Na2PbCoO4 (space group I-4) by r2SCAN+U shifted to the HSE06 gap => computed blueshift of the absorption onset from the bandgap 0.36 eV, lowest photon energy with direct absorption coefficient α_dir ≥ 10 μm⁻¹ 2.39 eV, α at 589 nm (direct transitions only) 7.1 per μm, ideal PCE at 0.5 μm absorber thickness (direct transitions only) 20.2 %
F9 Fe10 O11 (space group Pm) by r2SCAN+U shifted to the HSE06 gap => computed blueshift of the absorption onset from the bandgap 0.13 eV, lowest photon energy with direct absorption coefficient α_dir ≥ 10 μm⁻¹ 2.05 eV, α at 589 nm (direct transitions only) 25 per μm, ideal PCE at 0.5 μm absorber thickness (direct transitions only) 20.5 %
C1 Fe1 O7 S1 (space group P-1) by r2SCAN+U+rVV10 shifted to the HSE06 gap => computed blueshift of the absorption onset from the bandgap 0.01 eV, lowest photon energy with direct absorption coefficient α_dir ≥ 10 μm⁻¹ 2.42 eV, α at 589 nm (direct transitions only) 0.00 per μm, ideal PCE at 0.5 μm absorber thickness (direct transitions only) 14.2 %
Br3 N1 Pu1 Y1 (space group C2/m) by r2SCAN+rVV10 shifted to the HSE06 gap => computed blueshift of the absorption onset from the bandgap 0.32 eV, lowest photon energy with direct absorption coefficient α_dir ≥ 10 μm⁻¹ 3.57 eV, α at 589 nm (direct transitions only) 0.00 per μm, ideal PCE at 0.5 μm absorber thickness (direct transitions only) 11.7 %
ZnInGaTe2S2 (space group C2) by r2SCAN+rVV10 shifted to the HSE06 gap => computed blueshift of the absorption onset from the bandgap 0.43 eV, lowest photon energy with direct absorption coefficient α_dir ≥ 10 μm⁻¹ 2.86 eV, α at 589 nm (direct transitions only) 0.54 per μm, ideal PCE at 0.5 μm absorber thickness (direct transitions only) 17.4 %
Ag2 H1 O14 P4 Rb3 (space group P-1) by r2SCAN shifted to the HSE06 gap => computed blueshift of the absorption onset from the bandgap 0.00 eV, lowest photon energy with direct absorption coefficient α_dir ≥ 10 μm⁻¹ 2.45 eV, α at 589 nm (direct transitions only) 0.00 per μm, ideal PCE at 0.5 μm absorber thickness (direct transitions only) 10.2 %
Na1 Se4 Sr2 Y1 (space group P2/m) by r2SCAN+rVV10 shifted to the HSE06 gap => computed blueshift of the absorption onset from the bandgap 1.15 eV, lowest photon energy with direct absorption coefficient α_dir ≥ 10 μm⁻¹ 3.44 eV, α at 589 nm (direct transitions only) 0.00 per μm, ideal PCE at 0.5 μm absorber thickness (direct transitions only) 2.7 %
Cl5 H1 Pu1 (space group C2/c) by r2SCAN+rVV10 shifted to the HSE06 gap => computed blueshift of the absorption onset from the bandgap 0.11 eV, lowest photon energy with direct absorption coefficient α_dir ≥ 10 μm⁻¹ 3.28 eV, α at 589 nm (direct transitions only) 0.00 per μm, ideal PCE at 0.5 μm absorber thickness (direct transitions only) 11.7 %
La2 N2 Te1 (space group C2/c) by r2SCAN shifted to the HSE06 gap => computed blueshift of the absorption onset from the bandgap 0.31 eV, lowest photon energy with direct absorption coefficient α_dir ≥ 10 μm⁻¹ 2.62 eV, α at 589 nm (direct transitions only) 2.6 per μm, ideal PCE at 0.5 μm absorber thickness (direct transitions only) 23.3 %
C32H18F4 (space group P-1) by r2SCAN+rVV10 shifted to the HSE06 gap => computed blueshift of the absorption onset from the bandgap 0.16 eV, lowest photon energy with direct absorption coefficient α_dir ≥ 10 μm⁻¹ 2.82 eV, α at 589 nm (direct transitions only) 0.00 per μm, ideal PCE at 0.5 μm absorber thickness (direct transitions only) 7.5 %
Ac1 As1 O1 Zn1 (space group P4/nmm) by r2SCAN shifted to the HSE06 gap => computed blueshift of the absorption onset from the bandgap 1.58 eV, lowest photon energy with direct absorption coefficient α_dir ≥ 10 μm⁻¹ 3.06 eV, α at 589 nm (direct transitions only) 0.089 per μm, ideal PCE at 0.5 μm absorber thickness (direct transitions only) 4.6 %
K2PdSb2 (space group Cmcm) by r2SCAN+rVV10 shifted to the HSE06 gap => computed blueshift of the absorption onset from the bandgap 0.41 eV, lowest photon energy with direct absorption coefficient α_dir ≥ 10 μm⁻¹ 1.67 eV, α at 589 nm (direct transitions only) 46 per μm, ideal PCE at 0.5 μm absorber thickness (direct transitions only) 21.4 %